Calculated properties

r2SCAN+rVV10 gives ZrSnSe4 (I-4) (remark: doubtful) a hole mass (harmonic mean over directions) of 0.688 m_e.

HSE06@PBE gives the (010) InGaAlP3 surface (#44) (film thickness 4.0 Å) an ionization potential of 5.96 eV.

HSE06@PBE predicts that LaBiO3 (#161) has a calculated widest gap near the Fermi level of 4.332 eV and a calculated gap between filled and empty levels of 4.332 eV.

PBEsol predicts that the (10-10) surface of KMgSb (P63mc) (4.2 Å film) has a mean distance to the nearest neighbour of 2.861 Å, a distance between the film's outermost nuclei of 5.347 Å and a shortest distance between two atoms of 2.626 Å.

revPBE predicts that the (110) surface of zinc-blende InP (F-43m) (6.2 Å film) (remark: doubtful: it includes the strain energy of another functional's geometry) has a surface energy of 0.53 J/m2. Measurements on it find a surface energy of 0.86 J/m² (single crystal, (110) face, indentation bend fracture).

PBEsol predicts that the (11-20) surface of SrAl2Si2 (P-3m1) (6.3 Å film) has a work function of 3.85 eV.

rev-vdW-DF2 predicts that a two-dimensional crystal of alpha-MoO3 (1L) has an ionization potential of 8.68 eV. Measurements on MoO3 (Pnma) find an ionisation energy of 9.5 eV.

GFN1-xTB (tight binding) gives a two-dimensional crystal of W2Zr2S6TeSe a calculated band gap of 0.16 eV.

PBEsol gives the (11-20) CdZnSe2 surface (#160) (film thickness 6.2 Å) a mean distance to the nearest neighbour of 2.449 Å, a distance between the film's outermost nuclei of 4.636 Å and a shortest distance between two atoms of 2.381 Å.

PET-OMat-S (machine-learned potential) predicts that Li4Cl3Br (C2/m) has a volume of 18.0 Å³/atom.

PBE predicts that a S_Se center in PdTeSe (#156) (1 of 9 replaced) has a density of states within about 0.4 eV of the Fermi level of 0.431 states/eV per atom.

PBE predicts that the (010) Ga-I surface (film thickness 15.6 Å) has a work function of 4.50 eV. Measurements on Ga (α-Ga, Cmce) find a work function of 4.35 eV.